We ran r2SCAN on Ca2NbN3 (space group No. 36) and found that its unsigned quadrupole coupling constant (QCC) of Nb is 92.6 MHz and its highest zero-field quadrupole resonance frequency of the Nb nuclei is 15.4 MHz.
We ran r2SCAN on ZrNi3Si2 (space group No. 191) and found that its unsigned quadrupole coupling constant (QCC) of Ni is 2.78 MHz, its highest zero-field quadrupole resonance frequency of the Ni nuclei is 1.53 MHz, its silicon electric field gradient (Vzz) is -4.17 ×10²¹ V/m² and its EFG asymmetry parameter η at the Si site is 0.00.
When DyPd2Ge2 (space group No. 139) is calculated with r2SCAN, the unsigned quadrupole coupling constant (QCC) of Ge is 20.3 MHz and the highest zero-field quadrupole resonance frequency of the Ge nuclei is 3.38 MHz.
We ran r2SCAN on ScPdGa (space group No. 194) and found that its unsigned quadrupole coupling constant (QCC) of Pd is 226 MHz, its highest zero-field quadrupole resonance frequency of the Pd nuclei is 67.7 MHz, its gallium electric field gradient (Vzz) is 14.7 ×10²¹ V/m², its EFG asymmetry parameter η at the Ga site is 0.00, its unsigned quadrupole coupling constant (QCC) of Ga is 60.7 MHz and its highest zero-field quadrupole resonance frequency of the Ga nuclei is 30.3 MHz.
We ran r2SCAN+rVV10 on KIn4Br5 (space group No. 87) and found that its unsigned quadrupole coupling constant (QCC) of In is 17.6 MHz and its highest zero-field quadrupole resonance frequency of the In nuclei is 2.93 MHz.
We ran r2SCAN+U on MgCoTeO6 (space group No. 163) and found that its unsigned quadrupole coupling constant (QCC) of O is 7.66 MHz and its highest zero-field quadrupole resonance frequency of the O nuclei is 2.20 MHz.
When La12Ni6Te (space group No. 204) is calculated with r2SCAN, the unsigned quadrupole coupling constant (QCC) of Ni is 28.6 MHz, the highest zero-field quadrupole resonance frequency of the Ni nuclei is 14.8 MHz and the tellurium electric field gradient (Vzz) is 0.00 ×10²¹ V/m².
We ran r2SCAN on Mg2Ni3As (space group No. 194) and found that its unsigned quadrupole coupling constant (QCC) of Ni is 11.7 MHz, its highest zero-field quadrupole resonance frequency of the Ni nuclei is 6.39 MHz, its arsenic electric field gradient (Vzz) is -5.88 ×10²¹ V/m², its EFG asymmetry parameter η at the As site is 0.00, its unsigned quadrupole coupling constant (QCC) of As is 44.2 MHz and its highest zero-field quadrupole resonance frequency of the As nuclei is 22.1 MHz.
We ran r2SCAN on K2NbOF5 (space group No. 79) and found that its unsigned quadrupole coupling constant (QCC) of Nb is 74.1 MHz, its highest zero-field quadrupole resonance frequency of the Nb nuclei is 12.4 MHz, its oxygen electric field gradient (Vzz) is -5.40 ×10²¹ V/m², its EFG asymmetry parameter η at the O site is 0.00, its unsigned quadrupole coupling constant (QCC) of O is 3.34 MHz and its highest zero-field quadrupole resonance frequency of the O nuclei is 1.00 MHz.
We ran r2SCAN on Mg3Al2Si3O12 (space group No. 230) and found that its unsigned quadrupole coupling constant (QCC) of O is 3.49 MHz and its highest zero-field quadrupole resonance frequency of the O nuclei is 1.02 MHz.
We ran r2SCAN+rVV10 on Rb2HfSe3 (space group No. 63) and found that its unsigned quadrupole coupling constant (QCC) of Hf is 637 MHz and its highest zero-field quadrupole resonance frequency of the Hf nuclei is 124 MHz.
We ran r2SCAN on TiCrB2 (space group No. 38) and found that its unsigned quadrupole coupling constant (QCC) of Cr is 8.88 MHz and its highest zero-field quadrupole resonance frequency of the Cr nuclei is 4.85 MHz.
We ran r2SCAN+rVV10 on C24H28B2N16O2Sr (space group No. 2) and found that its unsigned quadrupole coupling constant (QCC) of B is 0.058 MHz, its highest zero-field quadrupole resonance frequency of the B nuclei is 0.031 MHz, its oxygen electric field gradient (Vzz) is -11.5 ×10²¹ V/m², its EFG asymmetry parameter η at the O site is 0.86, its unsigned quadrupole coupling constant (QCC) of O is 7.11 MHz and its highest zero-field quadrupole resonance frequency of the O nuclei is 1.92 MHz.
When Cs2TiBr2F4 (space group I4/mmm) is calculated with r2SCAN+rVV10, the unsigned quadrupole coupling constant (QCC) of Ti is 61.1 MHz, the highest zero-field quadrupole resonance frequency of the Ti nuclei is 13.1 MHz, the bromine electric field gradient (Vzz) is 18.1 ×10²¹ V/m², the EFG asymmetry parameter η at the Br site is 0.00, the unsigned quadrupole coupling constant (QCC) of Br is 135 MHz and the highest zero-field quadrupole resonance frequency of the Br nuclei is 67.4 MHz.
We ran r2SCAN+rVV10 on In2GaBi (space group No. 123) and found that its unsigned quadrupole coupling constant (QCC) of Ga is 1.69 MHz, its highest zero-field quadrupole resonance frequency of the Ga nuclei is 0.843 MHz, its bismuth electric field gradient (Vzz) is -23.6 ×10²¹ V/m², its EFG asymmetry parameter η at the Bi site is 0.00, its unsigned quadrupole coupling constant (QCC) of Bi is 241 MHz and its highest zero-field quadrupole resonance frequency of the Bi nuclei is 40.2 MHz.
When ZrNbCu2Si4 (space group No. 99) is calculated with r2SCAN, the unsigned quadrupole coupling constant (QCC) of Nb is 24.4 MHz, the highest zero-field quadrupole resonance frequency of the Nb nuclei is 4.06 MHz, the copper electric field gradient (Vzz) is 1.38 ×10²¹ V/m², the EFG asymmetry parameter η at the Cu site is 0.09, the unsigned quadrupole coupling constant (QCC) of Cu is 7.32 MHz and the highest zero-field quadrupole resonance frequency of the Cu nuclei is 3.67 MHz.
When CaLa2Pt (space group No. 63) is calculated with r2SCAN, the unsigned quadrupole coupling constant (QCC) of La is 30.8 MHz and the highest zero-field quadrupole resonance frequency of the La nuclei is 6.07 MHz.
We ran r2SCAN on NiRu2Al3 (space group No. 123) and found that its unsigned quadrupole coupling constant (QCC) of Ru is 11.2 MHz and its highest zero-field quadrupole resonance frequency of the Ru nuclei is 3.37 MHz.
When CuCoBr4 (space group I-4) is calculated with r2SCAN+U+rVV10, the unsigned quadrupole coupling constant (QCC) of Co is 36.7 MHz, the highest zero-field quadrupole resonance frequency of the Co nuclei is 7.86 MHz, the bromine electric field gradient (Vzz) is -24.2 ×10²¹ V/m², the EFG asymmetry parameter η at the Br site is 0.90, the unsigned quadrupole coupling constant (QCC) of Br is 181 MHz and the highest zero-field quadrupole resonance frequency of the Br nuclei is 102 MHz.
We ran r2SCAN on Hf4NiSi (space group No. 124) and found that its unsigned quadrupole coupling constant (QCC) of Ni is 5.18 MHz, its highest zero-field quadrupole resonance frequency of the Ni nuclei is 2.59 MHz, its silicon electric field gradient (Vzz) is 4.56 ×10²¹ V/m² and its EFG asymmetry parameter η at the Si site is 0.00.
We ran r2SCAN on La6N2Se3S (space group No. 12) and found that its unsigned quadrupole coupling constant (QCC) of S is 0.583 MHz and its highest zero-field quadrupole resonance frequency of the S nuclei is 0.305 MHz.
When Li2BaGeTeS3 (space group Cm) is calculated with r2SCAN+rVV10, the unsigned quadrupole coupling constant (QCC) of Ba is 13.0 MHz, the highest zero-field quadrupole resonance frequency of the Ba nuclei is 7.38 MHz, the germanium electric field gradient (Vzz) is 1.72 ×10²¹ V/m², the EFG asymmetry parameter η at the Ge site is 0.59, the unsigned quadrupole coupling constant (QCC) of Ge is 8.16 MHz and the highest zero-field quadrupole resonance frequency of the Ge nuclei is 1.32 MHz.
We ran r2SCAN on LaPd4Al8 (space group No. 139) and found that its unsigned quadrupole coupling constant (QCC) of Pd is 90.2 MHz and its highest zero-field quadrupole resonance frequency of the Pd nuclei is 26.3 MHz.
When Sc2CoZn3 (space group R-3m) is calculated with r2SCAN, the unsigned quadrupole coupling constant (QCC) of Co is 23.5 MHz, the highest zero-field quadrupole resonance frequency of the Co nuclei is 5.03 MHz, the zinc electric field gradient (Vzz) is -3.74 ×10²¹ V/m², the EFG asymmetry parameter η at the Zn site is 0.39, the unsigned quadrupole coupling constant (QCC) of Zn is 11.0 MHz and the highest zero-field quadrupole resonance frequency of the Zn nuclei is 3.22 MHz.